DFT results

According to HISS, a missing Si atom near the interface of SiO$_{2}$ with Si(001) (model 3) (Si side of interface 2, 8.8 Å in, site bound to 4 Si) (remark: one site in one model; one charge is only metastable; the same calculation in HSE06 missed its lab check) has a transition level above valence band of Si (+2/+1) of -0.09 eV. At the TASK level, an N dangling bond (backed by two Si) with added H near the interface of Si2N2O on Si(001) (0.4 Å into the amorphous Si2N2O from interface 1) (remark: one site in one model; one charge is only metastable; a lower structure may be missing; its depth differs with its charge; the same calculation in HSE06 missed its lab check) shows a transition level above valence band of Si (+2/+1) of -0.28 eV and a transition level above valence band of Si (+2/0) of -0.53 eV. At the HSE06 hybrid DFT level, an N dangling bond (backed by two Si) near the interface of Si3N4 on Si(001) (0.1 Å into the amorphous Si3N4 from interface 2) (remark: one site in one model; the glass itself may hold the carrier; this method missed its lab check) shows a transition level above valence band of Si (0/-1) of 0.05 eV, a transition level below conduction band of Si (0/-1) of 1.07 eV, a transition level above valence band of amorphous Si3N4 (0/-1) of 1.49 eV and a transition level below conduction band of amorphous Si3N4 (0/-1) of 2.95 eV. According to HSE06 hybrid DFT, an O vacancy near the interface of HfO$_{2}$/SiO$_{2}$ on Si(110) (0.6 Å into the amorphous SiO2 from interface 2, the first interface of SiO2 with HfO2, at a site bonded to 2 Hf + 1 Si) (remark: one site in one model; one charge is only metastable; not converged with the cell's size; this method missed its lab check) has a transition level above valence band of Si (+2/+1) of 1.37 eV, a transition level below conduction band of Si (+2/+1) of -0.25 eV, a transition level above valence band of amorphous SiO2 (+2/+1) of 5.07 eV, a transition level below conduction band of amorphous SiO2 (+2/+1) of 2.40 eV, a transition level above valence band of amorphous HfO2 (+2/+1) of 4.23 eV and a transition level below conduction band of amorphous HfO2 (+2/+1) of 1.33 eV. According to TASK, a Si dangling bond (backed by three Si, a centre of the Pb family) with added S near the interface of Si$_{4}$O$_{5}$N$_{2}$/Si(001) (at a depth of 0.9 Å in the Si from interface 1) (remark: one site in one model; a metastable level in HSE06; a lower structure may be missing; the passivant also bonds to other atoms; a nearby site is lower; a lower state of another sort isn't counted; the same calculation in HSE06 missed its lab check) has a transition level above valence band of Si (0/-1) of 0.14 eV. At the TASK level, the oxygen vacancy with added nitrogen near the interface between HfO$_{2}$ and (001) silicon (0.3 Å into the amorphous HfO2 from interface 1, the upper (001) face of Si against HfO2) (remark: one site in one model; includes a wider rearrangement of the stack; the same calculation in HSE06 missed its lab check) shows a transition level above valence band of Si (+1/-1) of 0.33 eV. According to r2SCAN meta-GGA, interstitial H near the interface of Hf$_{0.5}$Zr$_{0.5}$O$_{2}$/SiO$_{2}$ on Si(001) (2.0 Å into the amorphous Hf0.5Zr0.5O2 from interface 3, the second interface of SiO2 with Hf0.5Zr0.5O2, bonded to 1 O at charge +1, bonded to 1 Hf + 1 Zr at charge -1) (remark: one site in one model; its depth differs with its charge; the same calculation in HSE06 missed its lab check) has a transition level above valence band of Si (+1/-1) of 0.12 eV. At the TASK level, N on Si's site near the interface of Al2O3 on Si(001) (3.5 Å below the upper Al$_{2}$O$_{3}$/Si(001) interface (interface 1), in the Si) (remark: one site in one model; the same calculation in HSE06 missed its lab check) shows a transition level above valence band of Si (0/-1) of 0.81 eV. According to HSE06 hybrid DFT, interstitial H near the interface of pseudomorphic Si on Si0.75Ge0.25(001) (Si$_{0.75}$Ge$_{0.25}$, 8.2 Å from interface 1, bonding to Si: 2 at charge +1, 1 at charge -1) (remark: one site in one model; a metastable level; this method missed its lab check) has a transition level above valence band of Si (0/-1) of 0.46 eV and a transition level below conduction band of Si (0/-1) of 0.52 eV. According to HSE06 hybrid DFT, a Si vacancy near the interface of pseudomorphic Si0.5Ge0.5 on Si(001) (3.4 Å into the Si from interface 1, at a site bonded to 4 Si) (remark: one site in one model; the defect moves or rebonds away from this site; this method missed its lab check) has a transition level above valence band of Si (-1/-2) of 0.85 eV and a transition level below conduction band of Si (-1/-2) of 0.28 eV.